- hexagonal Ti3Fe3BeSi2 [P-62m]: PBE enthalpy of formation -0.6 eV per atom
- Na3O(NO2) [Amm2]: r²SCAN enthalpy of formation -1.1 eV per atom
- rhombohedral SrCdBiH [R-3m]: r2SCANh enthalpy of formation -0.5 eV per atom
- Gd2HfOs6 [R-3m]: r²SCAN enthalpy of formation -0.3 eV per atom
- La2AlMoO6 [P21/c]: r²SCAN enthalpy of formation -3.2 eV per atom
- monoclinic Cl2·H2O [P21]: r2SCAN+D4 enthalpy of formation -0.7 eV per atom
- tetragonal BaRhAsH [P4/nmm]: r²SCAN enthalpy of formation -0.8 eV per atom
- monoclinic Ba4NF5 [P2/m]: HSE06 enthalpy of formation -3.1 eV per atom
- Heusler LaCu2In: r²SCAN enthalpy of formation -0.3 eV per atom
- rhombohedral sodium hexafluorobismuthate [R-3]: PBE enthalpy of formation -2.2 eV per atom
- monoclinic LuYAc2S6 [P21/c]: r²SCAN enthalpy of formation -2.5 eV per atom
- tetragonal titanium nitride fluoride [P4/nmm]: r2SCAN+rVV10 enthalpy of formation -2.5 eV per atom
- triclinic Tm2Lu4S9 [P1]: r²SCAN enthalpy of formation -2.3 eV per atom
- CsCd3AlTe5 [Cm]: r²SCAN enthalpy of formation -0.7 eV per atom
- monoclinic RbKSn2 [C2/c]: r²SCAN enthalpy of formation -0.4 eV per atom
- rhombohedral HfGeN2 [R3m]: PBE enthalpy of formation -0.6 eV per atom